Calculated properties

compound	symmetry	system	functional	remark	result
intermetallic PtCuGaMg	F-43m, no. 216	-	DFT (PBEsol)	-	bulk elastic modulus 134 GPa
TlSiP	R3m, no. 160	-	DFT (PBEsol)	-	Voigt–Reuss–Hill shear modulus 33.87 GPa; VRH-averaged elastic modulus E 86.29 GPa; elastic constant C11 107.4 GPa; elastic constant C12 41.93 GPa; elastic constant C13 34.00 GPa; elastic constant C33 139.9 GPa
B20 PtAl	-	+0.5% [110] uniaxial strain	HSEsol	-	mean atomic volume 14 A^3/atom
GaBN2	R3m, no. 160	-	HSE06@PBE	-	calculated energy band gap 4.1 eV
CdAlAsTe	R3m, no. 160	cell parameters taken from CdAlSbTe	HSE12	-	calculated Eg^dir 0.858 eV
TaMo2N3 (tantalum molybdenum nitride)	R32, no. 155	-	PET-MAD-S 1.6 (machine-learned potential)	-	E_f -0.7 eV/atom
Zr5Te4 (zirconium telluride)	I4/m, no. 87	biaxially strained by +1.6% in the (001) plane, cell otherwise fixed	OFR2	-	DOS within ~0.2 eV of EF 0.669 states/eV per atom
TiPtSi2	Pmmm	-	DFT (PBEsol)	without LO-TO splitting	highest phonon wavenumber at q = 0 (without LO–TO splitting) 367 cm^-1
intermetallic TiNb2Al	P42/mmc, no. 131	-	PET-OMat-S (machine-learned potential)	-	mean atomic volume 17 A^3/atom
C6Cl2N2S4	P21/c	-	r2SCAN+D3(BJ)-ATM	-	calculated Eg^dir 0.975 eV
BeCu2ZrS4 (beryllium copper zirconium sulfide)	C2, no. 5	-	HSE06 hybrid DFT	-	calculated energy band gap 2.3 eV
CsLuCdSe3 (cesium lutetium cadmium selenide)	Cmcm, no. 63	-	r2SCAN meta-GGA	-	hole conductivity effective mass (directional harmonic mean) 0.521 m_0
intermetallic MgZrRuRh	P-42m, no. 111	-	MACE-MPA-0 (machine-learned potential)	-	bulk elastic modulus 149 GPa
Mo2W3Ni	Amm2	at 8 GPa	WC	-	DOS within ~0.2 eV of EF 1.186 states/eV per atom
intermetallic CoNi2Ga	P4/mmm, no. 123	-1% equibiaxial strain in (001)	SevenNet-l3i5 (machine-learned potential)	without LO-TO splitting	highest phonon wavenumber at q = 0 (without LO–TO splitting) 283 cm^-1
LuFeNS	P4/mmm, no. 123	-	DFT (PBEsol)	not the ground state	mean atomic volume 14 A^3/atom